DFT results

PET-MAD-S 1.6 (machine-learned potential) gives Cd3HgZn2S6 (P3m1) an E_form of -0.76 eV/atom. DFT (PBE) predicts that DyNi4As2 (P42/mnm) has a cell volume per atom of 14.1 Å³/atom. DFT (PBEsol) gives platinum dibismuthide (P-3m1, No. 164) (started as C2/m) an E_form of -0.20 eV/atom. PBE+D3(BJ) gives MgO (Fm-3m) an E_form of -2.87 eV/atom. As measured, it has a formation enthalpy of -601.7 kJ/mol, or -3.1181 eV/atom (periclase, 298 K, coarse crystals). RPBE predicts that RbLiBa2Cl6 (P4/mmm, No. 123) (at 3 GPa) (remark: doubtful) has a harmonic mean of the directional hole effective masses of 4.591 m_e. DFT (PBEsol) predicts that Pb4Mg4S7Se (Cm, No. 8) has a unit-cell parameter a of 16.55 Å, a lattice parameter b of 8.641 Å, a cell length c of 6.011 Å, a calculated density of 4.749 g/cm³, a ⟨dNN⟩ of 2.566 Å and a β (conventional cell) of 90.20 deg. DFT (r2SCAN) predicts that O3-type sodium cobalt oxide (+2.4% uniaxial strain along [1-100]) has a cell volume per atom of 9.4 Å³/atom. CHGNet 0.3.0 (machine-learned potential) predicts that L12 Pt3Mn (Pm-3m) has a longitudinal acoustic velocity (polycrystalline average) of 3.224 km s⁻¹, a transverse acoustic velocity vT in polycrystalline form of 1.119 km s⁻¹ and a θD^el of 152.8 K. DFT (r2SCAN) predicts that Hf3TiO8 (P-4m2, No. 115) has a calculated bandgap of 2.66 eV. DFT (PBEsol) gives ZnLu2O4 (I4/mmm) a calculated direct band gap of 2.761 eV. hybrid DFT (HSE06) gives a sheet of Sn2Ge2P2IBr (+0.75% biaxial strain in its plane) a calculated direct band gap of 1.495 eV. PET-OMAD-S (machine-learned potential) predicts that Sn9C (Cm, No. 8) has a lowest zone-centre optic mode frequency (negative when imaginary) of 27.65 1/cm.